Task: estimate the r²SCAN+rVV10 with HSE06 band edges result for Te vacancy in Zn2TeSe (space group P3m1) (in the growth that favours it most) (remark: further charges may be stable).
Answer: formation energy for EF in the middle of the band gap 1.68 eV

Q: What does r²SCAN with HSE06 band edges give for a nickel self-interstitial in Ta₂Ni₃S₈ (space group #55) (growth conditions giving the lowest defect formation energy) (remark: further charges may be stable)?
A: The formation energy for EF in the middle of the band gap is 0.45 eV.

Q: What does r²SCAN+rVV10 with HSE06 band edges give for O vacancy in C4H4BrN2NaO3 (space group C2/c) (site 8f at 0.15 0.12 0.37, in equilibrium with the phases into which the crystal would decompose) (remark: further charges may be stable)?
A: The formation energy for EF in the middle of the band gap is 2.23 eV.

Q: What does r²SCAN+rVV10 with HSE06 band edges give for interstitial H in La3SbS6 (space group Cmc21) (in the growth that favours it most) (remark: further charges may be stable)?
A: The formation energy for EF in the middle of the band gap is 0.81 eV.

Task: estimate the r²SCAN with HSE06 band edges result for an oxygen self-interstitial in foordite SnNb₂O₆ (growth conditions giving the lowest defect formation energy) (remark: further charges may be stable).
Answer: formation energy for EF in the middle of the band gap 1.88 eV

Q: What does r²SCAN with HSE06 band edges give for hydrogen at an interstitial site in ilmenite-type ZnTiO₃ (space group #148) (growth conditions giving the lowest defect formation energy) (remark: further charges may be stable)?
A: The formation energy for EF in the middle of the band gap is 0.44 eV.

Task: estimate the r²SCAN+rVV10 with HSE06 band edges result for an oxygen atom occupying an antimony lattice site in K₂AgSb (space group #63) (growth conditions giving the lowest defect formation energy) (remark: further charges may be stable).
Answer: formation energy for EF in the middle of the band gap 1.86 eV

Q: What does r²SCAN with HSE06 band edges give for interstitial H in Sr2Zr7O16 (space group R-3) (in the growth that favours it most) (remark: further charges may be stable)?
A: The formation energy for EF in the middle of the band gap is 0.91 eV.

Task: estimate the r²SCAN with HSE06 band edges result for a magnesium atom occupying a lithium lattice site in Li₈Ta₂O₉ (space group #2) (most favourable growth environment for this defect, position 2i, (x, y, z) = (0.29, 0.63, 0.05)) (remark: further charges may be stable).
Answer: formation energy for EF in the middle of the band gap -1.20 eV

Q: What does r²SCAN with HSE06 band edges give for hydrogen at an interstitial site in Sm₂CoScO₆ (space group #14) (growth conditions giving the lowest defect formation energy)?
A: The formation energy for EF in the middle of the band gap is 1.14 eV.

Task: estimate the r²SCAN with HSE06 band edges result for a fluorine-on-oxygen antisite in AuOF (space group #148) (atomic chemical potentials pinned by the products of host decomposition).
Answer: formation energy for EF in the middle of the band gap 1.29 eV

Q: What does r²SCAN with HSE06 band edges give for a platinum monovacancy in BaPt₂S₃ (space group #92) (growth conditions giving the lowest defect formation energy)?
A: The formation energy for EF in the middle of the band gap is 0.95 eV.

Task: estimate the r²SCAN+rVV10 with HSE06 band edges result for Co on Te's site in PtTeSe4 (space group C2/m) (in the growth that favours it most).
Answer: formation energy for EF in the middle of the band gap -0.04 eV

Task: estimate the r²SCAN with HSE06 band edges result for a selenium-on-sulfur antisite in MgZnSeS (space group #156) (growth conditions giving the lowest defect formation energy) (remark: Its formation energy is below zero at every Fermi level, so either the crystal takes up this defect in bulk, or a competing phase that would limit it isn't listed).
Answer: formation energy for EF in the middle of the band gap -0.26 eV

Q: What does r²SCAN+rVV10 with HSE06 band edges give for interstitial Si in Tb2SiCl2 (space group P-3m1) (in the growth that favours it most) (remark: further charges may be stable)?
A: The formation energy for EF in the middle of the band gap is 1.98 eV.

Q: What does r²SCAN with HSE06 band edges give for interstitial H in SrMg3TiN4 (space group I41/a) (in the growth that favours it most)?
A: The formation energy for EF in the middle of the band gap is 0.98 eV.